| crystal | system | functional | remark | result |
|---|---|---|---|---|
| pristine Mo(110) | tris(tert-butoxy)(hydroxy)silane adsorbed on a full inhibitor layer of butanethiol (bound by BuSH → C4H9S* + ½ H2; 5.9 per nm²), 1.54 nm² slab cell, gas phase at 10 Pa | transition-state theory on optB88-vdW//r2SCAN+rVV10 | not checked against measurements; with estimated vibrations | log10 of the equilibrium fractional coverage of the molecular (non-dissociated) precursor state at 250 °C, ignoring its reactions -8.0 |
| clean TiN(100) | MoCl5 adsorbed on a full inhibitor layer of pentanenitrile (bound by BuCN → C5H8N* + ½ H2; 2.8 per nm²), 1.78 nm² slab cell, gas phase at 10 Pa | transition-state theory on r2SCAN+rVV10 | not checked against measurements; with estimated vibrations | log10 of the equilibrium fractional coverage of the molecular (non-dissociated) precursor state at 400 °C, ignoring its reactions 0.0 |
| aminated monoclinic HfO2(001) with 3.8 × 10¹⁴ cm⁻² bridging NH2 and 3.8 × 10¹⁴ cm⁻² bridging OH | HfCl4 adsorbed, 1.06 nm² slab cell, gas phase at 10 Pa | transition-state theory on optB88-vdW//r2SCAN+rVV10 | not checked against measurements; the slab has a lower form | log10 of the equilibrium fractional coverage of the molecular (non-dissociated) precursor state at 250 °C, ignoring its reactions 0.0 |
| 4H-SiC(0001), with one H on each top Si atom | bis(ethylbenzene)molybdenum adsorbed, 0.98 nm² cell, gas at 10 Pa | transition-state theory on HSE06-D3(BJ)//r2SCAN+rVV10 | not checked against measurements; a structure isn't fully relaxed; crowded by its periodic images; on the hexagonally stacked one of this polytype's two terraces | log10 of the equilibrium fractional coverage of the molecular (non-dissociated) precursor state at 250 °C, ignoring its reactions -5.5 |
| amorphous SiO2 film surface with an areal OH density of 4.1/nm² | dicarbonyl(methylcyclopentadienyl)(nitrosyl)molybdenum adsorbed on a full inhibitor layer of (dimethylamino)trimethylsilane (bound by SiMe3(NMe2) + H* → SiC3H9* + C2H7N; 2.8 per nm²), 1.45 nm² slab cell, gas phase at 10 Pa | transition-state theory on ωB97M-V//r2SCAN+rVV10 | not checked against measurements; one patch of a glass that a learned potential made; the slab has a lower form; with estimated vibrations | log10 of the equilibrium fractional coverage of the molecular (non-dissociated) precursor state at 250 °C, ignoring its reactions -8.4 |
| bare Cu(111) | tris(acetylacetonato)rhodium adsorbed, 1.48 nm² cell, gas at 10 Pa | transition-state theory on optB88-vdW//r2SCAN+rVV10 | not checked against measurements; a lower, reacted state exists | log10 of the equilibrium fractional coverage of the molecular (non-dissociated) precursor state at 250 °C, ignoring its reactions -7.9 |
| native cobalt oxide, modelled as wurtzite CoO(0001) with 5.7 bridging OH/nm² | H2O adsorbed on a full inhibitor layer of ethanol (bound by EtOH + OH* → C2H5O* + H2O; 5.7 per nm²), 1.40 nm² slab cell, gas phase at 10 Pa | transition-state theory on r2SCAN+rVV10 | this method missed its lab check on layers' densities and losses; includes a rearrangement of the surface; the reference surface relaxed to a lower form | log10 of the equilibrium fractional coverage of the molecular (non-dissociated) precursor state at 250 °C, ignoring its reactions -5.5 |
| bare W(110) | HfCl4 adsorbed on a full inhibitor layer of CF3C2H4SH (bound by CF3C2H4SH → C3H4SF3* + ½ H2; 6.1 per nm²), less one molecule per cell,, 1.48 nm² cell, gas at 10 Pa | transition-state theory on rev-vdW-DF2//r2SCAN+rVV10 | not checked against measurements; the reference layer relaxed to a lower form; with estimated vibrations | log10 of the equilibrium fractional coverage of the molecular (non-dissociated) precursor state at 250 °C, ignoring its reactions -10.6 |
| pristine Ru(0001) | bis(hexafluoroacetylacetonato)copper adsorbed, 1.57 nm² slab cell, gas phase at 10 Pa | transition-state theory on optB88-vdW//r2SCAN+rVV10 | not checked against measurements; crowded by its periodic images; the adsorbed molecule has a nearly broken bond | log10 of the equilibrium fractional coverage of the molecular (non-dissociated) precursor state at 250 °C, ignoring its reactions 0.0 |
| native oxide of tungsten, modeled as amorphous WO3 with 4.1 OH per nm² | MoO2Cl2 adsorbed on a full inhibitor layer of trimethoxy(propyl)silane (bound by Si(nPr)(OMe)3 + H* → SiC5H13O2* + CH4O; 2.0 per nm²), less one molecule per cell,, 1.46 nm² slab cell, gas phase at 10 Pa | transition-state theory on ωB97M-V//r2SCAN+rVV10 | not checked against measurements; one patch of a glass that a learned potential made; with estimated vibrations | log10 of the equilibrium fractional coverage of the molecular (non-dissociated) precursor state at 400 °C, ignoring its reactions -9.2 |
| pristine Pt(111) | MoCl5 adsorbed on a full inhibitor layer of pyridine (bound by pyridine → C5H4N* + ½ H2; 4.2 per nm²), less one molecule per cell,, 1.67 nm² slab cell, gas phase at 10 Pa | transition-state theory on rev-vdW-DF2//r2SCAN+rVV10 | not checked against measurements; the inhibitors move aside, over an unknown barrier; with estimated vibrations | log10 of the equilibrium fractional coverage of the molecular (non-dissociated) precursor state at 400 °C, ignoring its reactions -2.7 |
| amorphous Al2O3 with 7.2 OH per nm², carrying the product of O-H* + CoCp(CO)2 → O-Co(CO)2* + CpH | H2 adsorbed, 1.11 nm² cell, gas at 10 Pa | transition-state theory on r2SCAN+rVV10 | not checked against measurements; one patch of a glass that a learned potential made; the slab has a lower form | log10 of the equilibrium fractional coverage of the molecular (non-dissociated) precursor state at 250 °C, ignoring its reactions -8.0 |